Simulation summary

1. BaGaGe (space group P3m1): DFT (PBEsol) formation energy per atom -0.58 eV per atom
2. Ni3Be2Si4 (space group P-3m1): DFT (r2SCAN) formation energy per atom -0.33 eV per atom
3. SbPO4 (space group P21/m): DFT (r2SCAN) formation energy per atom -2.02 eV per atom
4. Li2CuH (space group R-3m): DFT (r2SCAN) formation energy per atom -0.17 eV per atom
5. B2C2O7 (space group R32): DFT (r2SCAN) formation energy per atom -1.81 eV per atom
6. Ti4MoSb (space group P3m1): DFT (r2SCAN) formation energy per atom -0.28 eV per atom
7. NaSrHg2 (space group P4/mmm): DFT (r2SCAN) formation energy per atom -0.39 eV per atom
8. NbMoO5(OH) (space group P21): DFT (r2SCAN) formation energy per atom -2.17 eV per atom